First-principles data

Ga$_{6}$PAs$_{5}$ (Cm), (010)-oriented surface, 6.1 Å thick film; DFT-LDA; conduction band minimum below the vacuum level 4.83 eV
In$_{4}$AsP$_{2}$Sb (I$\bar{4}$2m); GGA-PBEsol; atomic volume 28.2 Å³ per atom
C15 HfZn2 (Fd-3m), Zr substituting for Hf, 1 in 8; GGA-PBEsol; substitution energy E$_{sub}$ -0.23 eV
GeSi$_{3}$ (C2/m), (100)-oriented surface, 18.9 Å slab, dangling bonds saturated with H; DFT-LDA; conduction band minimum below the vacuum level 4.04 eV
TiCrC2 (R-3m), neutral Cr vacancy, 28-atom cell, from the pure elements; GGA-PBEsol; E$_{f}$ 4.97 eV
gray arsenic (R$\bar{3}$m), two-dimensional structure, 1L nanosheet; rev-vdW-DF2; computed band gap 1.50 eV; vs measured: bulk As (grey amorphous): band gap 1.2 eV (300 K)
C49 hafnium disilicide, (001)-oriented surface, 9.1 Å thick film; r2SCAN meta-GGA; E$_{vac}$ − E$_{F}$ 4.42 eV; vs measured: HfSi2 (Cmcm): work function 4.51 eV (298 K)
ZrMoN2 (P-6m2), (11-20) surface, 8.8 Å film; GGA-PBEsol; mean nearest-neighbor separation 2.105 Å; film thickness measured between the outermost atomic centers 7.578 Å; shortest interatomic distance d$_{min}$ 1.985 Å
Cd3ZnSe4 (Cm); GGA-PBEsol; formation energy -0.57 eV per atom
Cu2SO4 (Fddd); rVV10 (remark: doubtful); harmonic average of the effective mass of holes over crystal directions 2.344 m_0
ZrTiN (Cmmm), neutral Ti vacancy, 24-atom cell, from the pure elements; PET-MAD-S 1.6 (machine-learned potential); E$_{f}$ 3.08 eV
ZrTi$_{2}$Se$_{6}$, two-dimensional structure; RPBE; maximum zone-centre vibrational frequency of the computational cell 272.6 cm⁻¹
Pd$_{2}$Ni$_{3}$ (Immm), (001)-oriented surface, 13.5 Å thick film; GGA-PBE; computed band gap 0.00 eV
LaAgF4 (R-3m); PBEsol+D3(BJ); elastic tensor component C$_{33}$ 71.28 GPa; elastic tensor component C$_{44}$ 16.22 GPa; Poisson's ratio (Voigt–Reuss–Hill average) 0.353; longitudinal acoustic velocity (polycrystalline average) 4.223 km/s; aggregate shear-wave velocity V$_{S}$ 2.012 km/s; Debye temperature from elastic constants 269.6 K
rock-salt TiC (Fm-3m), (001) surface, 8.6 Å film; GGA-PBE; density of states within about 0.2 eV of the Fermi energy 0.174 states/eV per atom
Pd$_{3}$P$_{2}$S$_{8}$ (palladium thiophosphate) (P$\bar{3}$m1), Sn incorporated on the P sublattice (Sn$_{P}$), substituted fraction x = 1/4; PBE+D3(BJ); substitution energy E$_{sub}$ 1.12 eV
In2Ga2As3Sb (Pm); PET-MAD-S 1.6 (machine-learned potential); VRH shear modulus G 29.00 GPa; Hill-averaged Young's modulus 73.79 GPa; Poisson's ratio (Voigt–Reuss–Hill average) 0.272; empirically estimated Vickers hardness 4.379 GPa; longitudinal acoustic velocity (polycrystalline average) 4.107 km/s; aggregate shear-wave velocity V$_{S}$ 2.298 km/s
AuCu$_{3}$Sn$_{4}$ (C2/m), (010)-oriented surface, 4.2 Å thick film; RPBE (remark: doubtful: it includes the strain energy of another functional's geometry); specific surface energy 0.66 J/m^2
SnGeBi$_{2}$Sb$_{2}$Te$_{8}$ (C2/m); PET-MAD-S 1.6 (machine-learned potential); bulk modulus B$_{0}$ 43 GPa
Y$_{2}$Sc$_{2}$InN$_{5}$ (I4mm); MACE-MPA-0+D3(BJ) (machine-learned potential); formation energy -1.50 eV per atom
HfZrS$_{2}$Se$_{2}$ (C2); rSCAN (remark: doubtful: it includes the strain energy of another functional's geometry); formation energy -1.36 eV per atom
zinc-blende SiGe, (110)-oriented surface, 11.8 Å slab, dangling bonds saturated with H; GGA-PBEsol; IP 4.45 eV
Zr4C3N (Pm-3m); GGA-PBEsol; density of states within about 0.4 eV of the Fermi energy 0.215 states/eV per atom
Hf$_{3}$S$_{4}$Se$_{2}$, neutral S-on-Se antisite (S$_{Se}$) (site 1 of 2) in a sheet, 27 atoms per supercell; HSE06 hybrid DFT; IP 6.58 eV